formula & space group & functional & ΔE$_f$ [eV/atom] \\
\hline
ZrMnNi$_4$ & No. 216 & r2SCAN & -0.4 \\